Calculated properties

When HfCl4 adsorbed on a full inhibitor layer of butyl(dimethylamino)dimethylsilane (bound by SiMe2(nBu)(NMe2) + H* → SiC6H15* + C2H7N; 2.1 per nm²), less one molecule per cell, on a-SiO$_{2}$ (4.1 OH/nm²) (surface cell area 1.45 nm²) is calculated with transition-state theory on r2SCAN+rVV10 (remark: not checked against measurements; one patch of a glass that a learned potential made; the slab has a lower form; with estimated vibrations), the Arrhenius activation energy of molecular desorption (250 °C) is 0.94 eV, the log10 of the prefactor of molecular desorption in s⁻¹ (250 °C) is 17.8, the log10 of the rate constant of molecular desorption in s⁻¹ (150 °C) is 6.6, the log10 of the rate constant of molecular desorption in s⁻¹ (250 °C) is 8.7 and the log10 of the rate constant of molecular desorption in s⁻¹ (350 °C) is 10.2. When trimethylaluminium adsorbed on a full inhibitor layer of aniline (bound by aniline → C6H6N* + ½ H2; 2.0 per nm²) on clean (110) facet of W (surface cell area 1.48 nm²) is calculated with transition-state theory on r2SCAN+rVV10 (remark: not checked against measurements; with estimated vibrations), the Arrhenius activation energy of molecular desorption (250 °C) is 1.51 eV, the log10 of the prefactor of molecular desorption in s⁻¹ (250 °C) is 19.3, the log10 of the rate constant of molecular desorption in s⁻¹ (150 °C) is 1.3, the log10 of the rate constant of molecular desorption in s⁻¹ (250 °C) is 4.8 and the log10 of the rate constant of molecular desorption in s⁻¹ (350 °C) is 7.1.